First-principles data

When an As-for-C substitution (As(C)) (site 1 of 2) in monoclinic ordered Si1.5Ge0.5C (P2_1, monoclinic) (substituted fraction x = 1/8) is calculated with PBE, the D(E) averaged from about 0.4 eV below to about 0.4 eV above E_F is 0.169 states/eV per atom.